DFT results

formula	system	functional	remark	infrared intensity I⊥ (per cell, field perpendicular to the surface plane) [km/mol]
α-cristobalite SiO2(101) with a single-silanol density of 4.9 nm⁻²	band of the Si-O stretch of OH bonded to Si (the 3rd highest in wavenumber of 3 such; one mode per cell) at the reacting site after the step O-H* + Si(nPr)(OMe)3 → O-Si(OMe)3* + C3H8, 1.6 nm² supercell	PBEsol	not checked against measurements; the product may have lower forms	27